First-principles data

At the r2SCAN+D4 level, the (010) face of indium aluminum fluoride (In2AlF6) [C2/m] (10.8 Å film) (remark: doubtful) shows a work function of 5.59 eV. According to LDA+U, a Be dopant on an In site (BeIn) in Ti2InN MAX phase (1 in 8) has a density of states within about 0.4 eV of the Fermi level of 0.503 states/eV per atom. At the DFT (PBEsol) level, As substituting for P (site 2 of 3) in CuSi2P3 [Cc] (1 in 18) (remark: doubtful: the cell isn't fully relaxed) shows a substitution energy of 0.40 eV. According to HISS, the (110) surface of tetragonal GeP [I4mm] (5.0 Å film) has a work function of 5.24 eV. According to BEEF-vdW, Hf2TaTe6 [C2/m] has a density of states within about 0.2 eV of the Fermi level of 0.449 states/eV per atom. According to optB88-vdW, a W dopant on a Ti site (WTi) in TiPd2Au4 intermetallic [C2/m] (1 in 4) (remark: doubtful: it includes the strain energy of another functional's geometry) has a substitution energy of 2.71 eV. According to HISS, the (110) face of Y2PdAg intermetallic [P4/mmm] (5.0 Å film) has a density of states within about 0.2 eV of the Fermi level of 0.759 states/eV per atom. At the MVS level, S substituting for O (site 3 of 3) in LaFe3B4O12 [R32] (4.17% S) (remark: not the ground state) shows a net spin moment of the cell of 30 μB and a largest spin moment on one atom of 4.219 μB. At the DFT (PBEsol) level, a Co dopant on a Ni site (CoNi) in inverse spinel NiFe2O4 [Imma] (1 in 4) (remark: doubtful) shows a substitution energy of -0.17 eV. At the r2SCAN meta-GGA level, a Ti dopant on a Mo site (Ti(Mo)) in V3Mo intermetallic [Fm-3m] (1 in 8) shows a density of states within about 0.4 eV of the Fermi level of 1.383 states/eV per atom. According to DFT (PBEsol), the (110) face of hafnium zirconium titanium nitride (Hf2Zr2TiN5) [I4mm] (6.7 Å film) has a calculated band gap of 0.00 eV. At the rev-vdW-DF2 level, a Rh dopant on a Pd site (RhPd) in Pd3In intermetallic [Pm-3m] (1 in 24) shows a substitution energy of 0.71 eV. According to DFT (PBEsol), Ti4Pd4Zn [I4/mmm] has a lowest optical phonon at the zone centre (negative if imaginary) of 86.89 cm⁻¹. At the WC level, Ba4TeI4 [C2/m] (remark: doubtful: it includes the strain energy of another functional's geometry) shows a formation energy of -1.81 eV per atom. At the PET-OMAD-S (machine-learned potential) level, BeHg4Se3S2 [Imm2] shows a volume of 24.6 Å³ per atom. At the HSE06 hybrid DFT level, the (11-20) face of potassium lithium thallium antimonide (KLiTlSb) [R3m] (9.4 Å film) shows a calculated smallest direct gap of 1.037 eV.